Computed values

the reaction Ru(cyclo[CCHCHCHCH])* → Ru* + cyclo[CCHCHCHCH]* on Ru(10-15)
functional: optB88-vdW//rev-vdW-DF2
remark: this method puts whole depositions too far uphill
reaction energy with each species adsorbed separately: -0.01 eV

the reaction NH3* + F* → NH2* + HF* on Mo(110)
functional: RPBE//rev-vdW-DF2
remark: not checked against measurements
reaction energy with each species adsorbed separately: 0.81 eV